First-principles data

r²SCAN predicts that Ba2Rh2In [C2/c] has a bulk modulus of 54 GPa.
HSE06 predicts that orthorhombic YAsO3 [Pnma] has a net magnetic moment of 0.0 μB per atom.
HSE06+D3 predicts that rhombohedral LuAlTeS2 [R-3m] has a calculated band gap of 2.4 eV.
r2SCAN+rVV10 gives orthorhombic cesium monoxide (Cs2O) [Pnma] a formation energy of -1.2 eV per atom. As measured, Cs2O (R-3m) has a formation enthalpy of -82.1 kcal/mol (298 K).
HSE06 predicts that hexagonal Hg7Si12O24 [P6/mmm] has a calculated least direct gap of 1.90 eV, a calculated band gap with spin-orbit coupling of 1.52 eV, a density of 3.89 g/cm³ and an energy above competing phases of 39 meV/atom.
HSE06 gives rhombohedral (SF6)(F2) [R-3] a calculated band gap of 6.8 eV.
r2SCAN+rVV10 gives monoclinic ordered Ga0.5Al1.5Te3 [P21] a shear modulus of 10 GPa and a Young's modulus of 26 GPa.
r2SCAN+U predicts that rhombohedral Fe8Sb2O15 [R32] has a density of 4.95 g/cm³ and an energy above competing phases of 24 meV/atom.
r2SCAN+rVV10 gives tetragonal Au2ThBr4Cl2 [P42/mnm] (face: (0 0 1)) a mean surface energy of the equilibrium shape of 0.14 J/m², a flatness of the equilibrium shape of 1, an elongation of the equilibrium shape of 1.19, a formation energy of a 5 nm particle of -1.063 eV per atom and a share of the equilibrium shape on {001} of 18 %.
r2SCAN+rVV10 predicts that TlF3 [Pnma] has a formation energy of -2.1 eV per atom. Experimentally, it has a formation enthalpy of -573 kJ/mol (orthorhombic).
r²SCAN gives Cd2ZnBeS4 [Pc] a volume of 21 Å³ per atom.
r²SCAN gives tetragonal Hf2ReIr(311) surface [P4/mmm] a work function of 3.7 eV.
r2SCAN+rVV10 gives cubic Rh3In3Bi4(332) surface [Im-3m] a surface energy of 0.7 J/m².
r2SCANh gives monoclinic AuTi15O32 [C2/m] a density of 4.74 g/cm³ and an energy above competing phases of 49 meV/atom.
evGW0 predicts that trigonal SrMg2As2 [P-3m1] has a calculated band gap of 2.5 eV.
DD-r2SCANH with spin-orbit coupling gives chalcopyrite lithium gallium ditelluride an excess of the least direct gap over the band gap by DD-r2SCANH of 0.19 eV.